Computed values

Compound & Case & Method & Remark & Length of the shortest hafnium–oxygen bond [Å] & Largest bond length d(Hf–O) [Å] & Length of the shortest hafnium–fluorine bond [Å] & Largest bond length d(Hf–F) [Å] \\
\hline
F-terminated m-HfO2(-111) (18.3 F nm⁻²) & surface Hf atom (bonded to 4 O and 3 F; 2.7 Å below the adsorbate-free surface's top heavy atom) beside intact adsorbed SiMe3Cl, coverage 0.76 per nm² & r²SCAN+rVV10 & the surface is metastable, as it has a lower form; a bond of the surface opens & 1.99 & 2.14 & 2.06 & 2.24 \\